Simulation summary

| compound | system | method | remark | binding energy E_b of the molybdenum 3d5/2 level with respect to the Fermi energy after calibration to one experimental line [eV] | XPS chemical shift of Mo 3d5/2 from the substrate component [eV] |
|---|---|---|---|---|---|
| Mo(110) with one threefold-site O atom per two top-layer Mo atoms (2×1 periodicity) | surface Mo atom (bonded to O and 10 Mo, and to F of the adsorbate; 1.1 Å below the adsorbate-free surface's top heavy atom; one of 2 alike) beside intact adsorbed WF6, adsorbed at an areal density of 0.89/nm² | RPBE ΔSCF on r2SCAN+rVV10 geometries | its lab check passed, but had no case like this | 228.07 | 0.18 |